NbN (100) (Fm$\bar{3}$m)/BaSrTi$_2$O$_6$ (100) (I4mm) [perovskite (110)] stack
functional: r²SCAN+rVV10
remark: this method failed a lab check: work of separation
W$_{sep}$: 1.51 J m-2

Ag$_2$GeS$_3$ (100) (Cmc2$_1$)/BeTe (110) (F$\bar{4}$3m) stack
functional: r²SCAN+rVV10
W$_{sep}$: 0.250 J m-2
shortest nearest-neighbor distance across the interface: 2.12 Å
interfacial dipole: -0.335 eV